Task: estimate the ωB97M-V//ωB97X-D3(BJ) result for the gas-phase dissociative electron attachment e⁻ + AuMe3(PMe3) → AuMe2(PMe3)⁻ (as loosely held pieces) + CH3 (remark: not checked against measurements).
Answer: thermochemical threshold energy at 0 K 0.45 eV

Task: estimate the DFT-PBEsol result for the Cd impurity on the (111) surface of palladium (space group Fm-3m, no. 225) ((332) vicinal, no reconstruction, step B (close-packed, triangular microfacet), 12.7 Å terraces, 1 Cd/8.2 Å of step) (remark: not checked against measurements).
Answer: binding energy to the step (from its best terrace site to its best step site, positive if it gathers at steps) 0.20 eV, change in the step energy per length (on moving the Cd from the terrace to the step) -24 meV/Å, log10 of the ratio of its best step site's occupancy to its best terrace site's (dilute Boltzmann estimate at 25 °C) 3.3, log10 of the ratio of its best step site's occupancy to its best terrace site's (dilute Boltzmann estimate at 200 °C) 2.1 and log10 of the ratio of its best step site's occupancy to its best terrace site's (dilute Boltzmann estimate at 400 °C) 1.5

Task: estimate the optB88-vdW//r2SCAN+rVV10 result for the reaction Ru(C6H6)(chd·H)* + H2 → RuH(C6H6)(chd·H)* + H* (with that H on an atom that held the fragment) on amorphous Si3N4 with 4.3 NH2 and 4.3 NH per nm², carrying the product of N-H* + Ru(C6H6)(chd) → N-Ru(C6H6)(chd·H)* (1.16 nm² cell) (remark: not checked against measurements; its edge-sharing tetrahedra may be unusually reactive; one patch of a glass that a learned potential made; the precursor's own reaction is doubtful; the slab has a lower form).
Answer: reaction energy (from the separated reactants to the adsorbed products) -0.38 eV

Q: What does HSE06 ΔSCF on r2SCAN+rVV10 geometries give for a surface Hf atom (bonded to 6 O, and to O of the adsorbate; 1.8 Å below the adsorbate-free surface's top heavy atom; one of 2 alike) beside reacted acetic acid (split into C2H3O2 (on Hf) and H (on O)) on (-111)-oriented monoclinic HfO2 after surface hydroxylation (2.3 × 10¹⁴ terminal and 2.3 × 10¹⁴ bridging OH groups/cm²) (θ = 0.76 nm⁻²) (remark: its lab check passed, but had no case like this; its calibration, in a metal, may not carry over; other products may be lower; less sure for a transition metal in a compound)?
A: The core-level Hf 4f7/2 binding energy (from the vacuum level of the adsorbate-free surface, calibrated to one measured line) is 21.44 eV.

Task: estimate the optB88-vdW//rev-vdW-DF2 result for the bond-breaking step that turns adsorbed PH2 into adsorbed PH plus hydrogen adatom on Al/Rh-terminated RhAl(110) (remark: the same calculation in rev-vdW-DF2 missed its lab check).
Answer: activation barrier from the adsorbed reactant 0.44 eV

Q: What does DFT-HSE06 give for a silicon–carbon divacancy in β-carborundum (3C polytype, charge -1, spin 1/2, about Cs symmetry, nucleus: Si with 4 C at 1.88 to 1.89 Å, 4.62 Å from the atom with the most spin)?
A: The net spin on the atom (in its Voronoi cell) is 0.005 electrons, the net s spin on the atom (in its PAW sphere) is 0.001 electrons, the net p spin on the atom (in its PAW sphere) is 0.002 electrons and the net d spin on the atom (in its PAW sphere) is 0.001 electrons.

Q: What does HSE06 at r2SCAN's lattice give for a F interstitial defect next to a B atom occupying a Si lattice site in α-quartz silicon(IV) oxide (charge -1, C1 symmetry, local vibrational mode: the 3rd highest of 4, in a phonon gap) (remark: its lab check passed, but had no case like this)?
A: The harmonic wavenumber is 954 cm-1.

Task: estimate the rev-vdW-DF2 result for the bond-breaking step that turns adsorbed SiHCH2CHCH2 into adsorbed SiCH2CHCH2 plus hydrogen adatom on Co/Si-terminated CoSi2(110) (remark: the saddle has no imaginary mode on a rigid slab).
Answer: Si-H distance in the transition state (breaking bond) 2.08 Å, net Bader charge on the adsorbate in the transition state 0.09 e and zero-point correction to the forward barrier -0.07 eV

Q: What does ωB97X-D3(BJ) give for gaseous OsS2⁺ (doublet, cation of: osmium disulfide)?
A: The Os-S distance (center to ligand) is 2.008 Å and the S-Os-S angle is 110 degrees.

Q: What does PBEsol on rescaled r2SCAN geometries give for a free-standing 0.75 nm diameter [111] nanowire of Nb (space group Im-3m) (7 atoms per repeat) (remark: not checked against measurements)?
A: The excess energy over the bulk crystal (0 K) is 1.508 eV/atom and the excess energy per nominal surface area (0 K) is 2.54 J/m².

Task: estimate the LAK on r2SCAN geometries result for a Ga atom (neighbours O at 1.81, 1.83 and 1.92 Å; H at 1.65 Å; nearest metal Zn at 3.06 Å; 1.65 Å from the defect) at an O vacancy holding two H (charge +2; as one H on metal and a hydroxyl; the missing O was bonded to 1 In, 1 Ga and 2 Zn; nearest metals Ga at 1.9 Å, Zn at 2.1 Å, Zn at 2.5 Å, In at 2.6 Å and Ga at 3.5 Å) in amorphous InGaZnO4 generated with a cooling rate of 3 K/ps (remark: such values missed their lab check; a learned potential made the glass; includes a lasting rearrangement of the glass).
Answer: quadrupole coupling C_Q of ⁷¹Ga -14.1 MHz and field-gradient asymmetry η 0.26

Q: What does r2SCAN+rVV10 give for Mg-doped monoclinic Hf0.5Zr0.5O2 (P21/c) with Mg on 3.12% of cation sites and charge-compensating vacancies on 1.56% of O sites (in-plane lattice fixed to the polar phase's (111) plane at -2% biaxial strain, most stable orientation of this phase, one Zr16Hf15MgO63 special quasirandom structure) (remark: the monoclinic phase is strongly distorted)?
A: The density is 7.808 g/cm³ and the effective polar phonon frequency is 304 cm-1.

Task: estimate the ωB97M-V//ωB97X-D3(BJ) result for electron-impact production of I⁺ from gaseous SeI with neutral Se and 2 free electrons in the final state (remark: not checked against measurements).
Answer: thermochemical threshold energy at 0 K 12.19 eV

Q: What does DFT (LDA) give for rutile TiO2 with 2 Sc for Ti and 1 O vacancy in 8 formula units (lowest arrangement found, (110) film at -2% biaxial strain, space group Imm2, the ideal rutile cell's axes a ≤ b, single domain at 0 K and fixed strain) (remark: the same calculation in r2SCAN+rVV10 missed its lab check; for one orientation of the dopants; undoped rutile TiO2 comes out much too soft)?
A: The permittivity between fields of ±1 MV/cm (normal to the film) is 17.7, the polarization induced by 1 MV/cm (normal to the film, in the stiffer sense) is 1.47 μC/cm² and the energy density stored at 1 MV/cm (normal to the film, in the stiffer sense) is 0.73 J/cm³.

Q: What does RPBE//rev-vdW-DF2 give for scission of surface-bound AlH(CH3)Cl into surface-bound AlHCl and CH3 on the Al/Ni termination of NiAl(110)?
A: The activation barrier from the adsorbed reactant is 0.86 eV and the energy of the transition state relative to the gas-phase reactant is -0.33 eV.

Task: estimate the r2SCAN + Boltzmann transport with a constant mean free path result for YAl2Si2 (space group P-3m1, no. 164) (r2SCAN-relaxed structure) (remark: this method missed its lab check; so anisotropic that a polycrystal's value can lie far from the mean).
Answer: apparent carrier density from the size of the mean Hall coefficient at 295 K 1.05 ×10²² cm⁻³ and Hall mobility at 295 K per nm of mean free path 3.37 cm²/(V s)

Q: What does DFT-r2SCAN give for a freestanding 1.51-nm-thick (0001)-oriented thin film of osmium (space group P6_3/mmc, no. 194) (thickness 7 ML, temperature 300 K, current direction [11-20]) (remark: not checked against measurements)?
A: The ballistic conductance per width is 26.7 G₀/nm, the ballistic conductance per cross-sectional area is 1.37 ×10¹⁵ S/m², the ratio to the bulk's ballistic conductance per area is 1.16 and the ratio to the bulk's conductivity (at the same constant relaxation time) is 1.02.

Task: estimate the vdW-DF2 result for SiMe4 adsorbed on bare Ir(111) (adsorbed without dissociation, 0.98/nm²) (remark: the same calculation in r2SCAN+rVV10 missed its lab check).
Answer: adsorption energy (negative if bound) -0.40 eV

Q: What does a collision-limit estimate on CCSD(T)//PBE0-D3(BJ) with Lindemann falloff give for the gas-phase reaction SiI3OC(CH3)(CHC(CH3)(O)) → SiI2OC(CH3)(CHC(CH3)(O)) + I (remark: not checked against measurements)?
A: The log10 of an upper bound on the rate constant in s⁻¹ (300 °C, in 100 Pa of N2) is 4.8.

Q: What does DFT-r2SCAN give for the hcp Ru Σ7 (21-30)[0001] symmetric tilt GB with Mg at the boundary (solute coverage 1.64 atoms/nm²) (remark: this method missed its lab check)?
A: The segregation energy from its most stable site in bulk Ru (negative if bound) (most stable site) is -1.65 eV.

Task: estimate the HSE06 on r2SCAN geometries result for an O atom (bonded to 1 In and 2 Zn at 1.87 to 2.05 Å) in amorphous In-Ga-Zn-O (In:Ga:Zn = 2:1:1) (quenched structure 6, no defects) (remark: such values missed their lab check; a learned potential made the glass).
Answer: quadrupole coupling C_Q of ¹⁷O 5.11 MHz

Task: estimate the r2SCAN+rVV10 result for the reaction Nb-O + H2O → Nb-OH + H-O of one molecule with one Nb-O bond in amorphous-phase Nb2O5 (for cleavage of one 1.88 Å bond selected for a low transition-state energy, where the attacked Nb has 5 O neighbors and the departing O has 2 Nb neighbors, with an Nb–O–Nb angle of 99°) (remark: this method missed its lab check on reaction energies; a learned potential made the glass; other bonds change too; the search is unsure in glasses with a metal; the molecule splits at another bond first; the attacked bond doesn't fully break).
Answer: free energy of reaction (each gas at 1 bar, 25 °C) -0.80 eV, free energy of reaction (each gas at 1 bar, 400 °C) -0.14 eV and free energy of reaction (each gas at 1 bar, 900 °C) 0.70 eV

Q: What does ωB97M-V//ωB97X-D3(BJ) give for the gas-phase dissociation ScH(vinyl)2⁻ (rearranged) → ScH(vinyl) + C2H3⁻ (remark: not checked against measurements)?
A: The dissociation energy at 0 K is 3.30 eV.

Task: estimate the DD-RSH-CAM result for an O atom occupying a N lattice site in YAl3N4 (space group Cm, no. 8) (ordered alloy, lattice site 2a, coordination shell Al ×2, Y ×2 at avg. 1.99 Å) (remark: a lower state may be missing; this method missed its lab check).
Answer: transition level above valence band (+1/-1) 3.92 eV and transition level below conduction band (+1/-1) 0.35 eV

Task: estimate the transition-state theory on RPBE//r2SCAN+rVV10 result for the reaction Me* + H* → CH4 (ligand's removal by adsorbed hydrogen; following CH4 → Me* + H*) on clean Mo(110) (1.12 nm² supercell) (remark: not checked against measurements; a higher saddle may lie on the way).
Answer: log10 of the rate constant of crossing the barrier in s⁻¹ (100 °C) -4.6, log10 of the rate constant of crossing the barrier in s⁻¹ (200 °C) -0.7, log10 of the rate constant of crossing the barrier in s⁻¹ (300 °C) 1.9 and log10 of the rate constant of crossing the barrier in s⁻¹ (400 °C) 3.7

Task: estimate the HSE06 (relaxed in HSE06) + transition-state theory with r2SCAN prefactors result for H interstitial in amorphous Ga-Zn-O (Ga:Zn = 5:1) (sample #8, 174 atoms) (remark: a learned potential made the glass; the activation energy is too high, to judge by measurements).
Answer: log10 of the defect's diffusivity in cm²/s (charge +1, at 100 °C) -18.7, log10 of the defect's diffusivity in cm²/s (charge +1, at 200 °C) -14.9, log10 of the defect's diffusivity in cm²/s (charge +1, at 300 °C) -12.4 and log10 of the defect's diffusivity in cm²/s (charge +1, at 400 °C) -10.7

Task: estimate the PW6B95-D3(BJ)//ωB97X-D3(BJ) result for the reactant complex for WCl5 + cyclo[NHSiH2NHSiH2] → W(NHSiH2NHSiH2Cl)Cl4 in the gas phase (doublet; second reactant: a molecular model of a silazane ring of two Si; surface modeled: silicon nitride) (remark: not checked against measurements; a structure keeps a stray imaginary mode; strong spin-orbit coupling is left out).
Answer: enthalpy at 298 K relative to the separated reactants -105.5 kJ/mol

Task: estimate the ωB97M-V//ωB97X-D3(BJ) result for the gas-phase ion-pair formation e⁻ + Fe(CO)3(OH2) → Fe(CO)3⁻ + H2O⁺ + e⁻ (remark: not checked against measurements; a ground state's spin is unsure).
Answer: thermochemical threshold energy at 0 K 11.88 eV

Task: estimate the DFT-r2SCAN result for interstitial W in amorphous Zr41Si11N48 (relaxed from the largest voids, site-averaged) (remark: a learned potential made the glass).
Answer: Bader charge of W (at rest) 0.66 e, Bader volume of W (at rest) 18.5 Å³, magnetic moment of W (at rest) 0.0 μB and distance from W to its nearest atom (at rest) 2.02 Å

Q: What does DFT-PBEsol give for a vacancy on the O sublattice next to a Cl atom occupying an O lattice site in cubic yttrium sesquioxide (space group Ia-3, no. 206) (most stable configuration on the diffusion path) (remark: a rival form or path lies close; not checked against measurements)?
A: The lowest principal value of the elastic dipole (positive if it expands the crystal) (charge +3, Fermi level at the valence band top) is 6.3 eV, the middle principal value of the elastic dipole (positive if it expands the crystal) (charge +3, Fermi level at the valence band top) is 14.4 eV and the highest principal value of the elastic dipole (positive if it expands the crystal) (charge +3, Fermi level at the valence band top) is 17.1 eV.

Task: estimate the harmonic transition-state theory on r2SCAN+rVV10//rev-vdW-DF2 result for the reaction CoO(Cp)* → Co(Cp)* + O* on Co(0001) (remark: the same calculation in rev-vdW-DF2 missed its lab check on barriers; the barrier may be too low, as DFT didn't follow the whole path; the barrier may be far too high, as the path may not begin at the reactant's lowest pose).
Answer: log10 of the forward rate constant in s⁻¹ (200 °C) 5.1, log10 of the forward rate constant in s⁻¹ (300 °C) 6.4, log10 of the forward rate constant in s⁻¹ (400 °C) 7.3 and log10 of the backward rate constant in s⁻¹ (300 °C, per site at unit coverages) 6.5

Q: What does DFT-r2SCAN give for cation-codoped polar orthorhombic Hf0.5Zr0.5O2 containing Gd (12.5% of cation sites) and Nb (12.5% of cation sites) (cell and ions relaxed to zero stress, single Hf12Zr12Gd4Nb4O64 SQS cell, single-domain state, 1 along the long axis, 3 along P measured from the fluorite phase) (remark: not checked against measurements)?
A: The elastic constant C11 is 278 GPa, the elastic constant C22 is 359 GPa, the elastic constant C33 is 351 GPa, the elastic constant C23 is 113 GPa, the elastic constant C13 is 76 GPa and the elastic constant C12 is 102 GPa.